First-principles data

Gd3TaO7 [P-1] | r²SCAN | bulk modulus divided by modulus of rigidity 1.96 | longitudinal wave velocity 5.72 km s⁻¹ | v_t 3.15 km s⁻¹ | Debye velocity 3.51 km s⁻¹ | θ_Debye 436 K | minimum lattice thermal conductivity κ_min 1.2 W/(m·K)
perovskite-type copper(II) tantalate [No. 47] | r²SCAN | bulk modulus divided by modulus of rigidity 1.89 | longitudinal wave velocity 6.38 km s⁻¹ | v_t 3.55 km s⁻¹ | Debye velocity 3.95 km s⁻¹ | θ_Debye 517 K | minimum lattice thermal conductivity κ_min 1.4 W/(m·K)
Ca2PtIn6 [No. 164] | r²SCAN (remark: metallic, and in good metals electrons carry most of the heat) | bulk modulus divided by modulus of rigidity 3.85 | longitudinal wave velocity 3.27 km s⁻¹ | v_t 1.44 km s⁻¹ | Debye velocity 1.62 km s⁻¹ | θ_Debye 166 K | minimum lattice thermal conductivity κ_min 0.40 W/(m·K)
Eu2(C4O4)2(C2O4)·4H2O [P21/c] | r2SCAN+rVV10 | bulk modulus divided by modulus of rigidity 1.62 | longitudinal wave velocity 4.09 km s⁻¹ | v_t 2.38 km s⁻¹ | Debye velocity 2.64 km s⁻¹ | θ_Debye 352 K | minimum lattice thermal conductivity κ_min 0.99 W/(m·K)